Task: estimate the PBEsol result for the potassium zinc cobalt hydride KZnCoH₆ (space group #149).
Answer: static ε_r 10.9

Q: What does mBEEF give for the zirconium titanium silicide ZrTiSi (space group #129)?
A: The formation energy from the elements is -0.41 eV/atom.